DFT results

Q: What does r²SCAN give for Mg₄ZnS₄Te (I4̄, No. 82)?
A: The largest normal-mode wavenumber at the simulation cell's Brillouin-zone center is 342.4 cm-1 and the energy relative to the composition-weighted average of Zn₅S₄Te and Mg₅S₄Te in their I4̄ forms is 19.15 meV/atom.

Task: estimate the N12 result for Ga3Al3N2As4 (P3m1).
Answer: volume per atom 18.4 Å³ per atom

Task: estimate the PBEsol result for CsCl₂ (cesium chloride) (C2/m, No. 12) (using the CsBr₂ cell parameters).
Answer: frequency of the lowest Γ-point optical mode (negative values denote imaginary frequencies) 21.80 cm-1, orientationally averaged electronic relative permittivity εr,∞ 2.791 and orientationally averaged refractive index in the long-wavelength limit 1.671

Q: What does MS1 give for Cs₃KH₄ (cesium potassium hydride) (Pm3̄m, No. 221)?
A: The formation energy from the elements is -0.25 eV/atom.

Task: estimate the HISS result for CdGaAlSeS₂Te (P1, No. 1) (using the MgGaAlSeS₂Te cell parameters).
Answer: calculated bandgap 3.06 eV

Q: What does PBEsol give for the Au-Ga compound Au₃Ga (Pm3̄m, No. 221)?
A: The volume per atom is 16.7 Å³ per atom.

Q: What does r²SCAN give for the Ir-Ni compound IrNi₄ (I4/m, No. 87)?
A: The volume per atom is 11.4 Å³ per atom.

Task: estimate the HSE06 result for LiHgSeI (R3m, No. 160).
Answer: calculated minimum vertical band gap 0.924 eV and hole effective mass (harmonic mean over directions) 0.200 m0

Q: What does PBEsol give for NbSe (niobium selenide) (P6₃/mmc, No. 194) (using the NbS cell parameters)?
A: The frequency of the lowest Γ-point optical mode (negative values denote imaginary frequencies) is 187.9 cm-1.

Q: What does HSE06 give for the Sc-Ag-Cu-In compound ScAgCuIn (F4̄3m, No. 216)?
A: The bulk modulus K is 94 GPa.

Task: estimate the PBEsol result for Zn₄Al₃GaAs₄O₄ (P1, No. 1).
Answer: bulk modulus K 86 GPa

Q: What does r2SCAN-L give for Ga5Sb3N6As2 (P3m1)?
A: The DOS near EF (about ±0.4 eV) is 0.264 states/eV per atom.

Q: What does r2SCAN+SOC give for the Sr-Y-Pt-Ga compound SrYPt₂Ga₂ (P3̄m1, No. 164)?
A: The volume per atom is 21.9 Å³ per atom.

Task: estimate the LDA result for HPbSeCl (C2/m, No. 12) (remark: without LO-TO splitting).
Answer: highest Γ-point phonon frequency 2216 cm-1

Task: estimate the r²SCAN result for Fr₂MoAgCl₆ (francium molybdenum silver chloride) (Fm3̄m, No. 225) (using the Fr₂MoAgBr₆ cell parameters).
Answer: frequency of the lowest Γ-point optical mode (negative values denote imaginary frequencies) -26.54 cm-1

Task: estimate the PBEsol result for Y3Rh2Ag (P4/mmm).
Answer: volume per atom 20.6 Å³ per atom

Q: What does r²SCAN give for 2H-YCuO₂ (P6₃/mmc, No. 194) ((101̄0) biaxial strain, ε = +0.8%) (remark: without LO-TO splitting)?
A: The highest Γ-point phonon frequency is 721 cm-1.

Task: estimate the HSE12 result for Ag2HgGeS4 (I-42m).
Answer: calculated bandgap 1.64 eV

Q: What does SOGGA give for CaSn2As (P4/mmm) (on the lattice of CaSn2Sb)?
A: The DOS near EF (about ±0.2 eV) is 0.548 states/eV per atom and the mean Fermi velocity ⟨vF⟩ is 6.861 10⁵ m/s.

Q: What does r2SCAN+SOC give for In₄Al₂NSbAs₄ (Pm, No. 6) (ε_[100] = +0.5%, uniaxial)?
A: The volume per atom is 25.1 Å³ per atom.

Q: What does r²SCAN give for Sn3SiO8 (C2/m)?
A: The density ρ is 6.507 g/cm³, the average distance from each atom to its closest neighbor is 1.897 Å, the a is 9.111 Å, the unit-cell edge length b is 6.152 Å, the c lattice constant is 4.664 Å and the cell angle beta (conventional cell) is 90.08 deg.

Task: estimate the optB88-vdW result for GeSi3 (P2/m) (-1.5% biaxial strain in the (010) plane).
Answer: strain energy 5.861 meV/atom and avg. in-plane stress (+ = tension) -3.003 GPa

Q: What does r²SCAN give for CsGaSe₂ (cesium gallium selenide) (C2/c, No. 15) (external pressure of 2 GPa)?
A: The volume per atom is 31.2 Å³ per atom.

Q: What does PBEsol give for V₂Si (vanadium silicide) (I4/mcm, No. 140) (using the Mo₂Si cell parameters) (remark: without LO-TO splitting)?
A: The highest Γ-point phonon frequency is 470 cm-1.